With HSE, we obtain for ordered In0.5Ga0.5As0.25Sb0.25P0.5 in Pm a calculated band gap of 0.68 eV.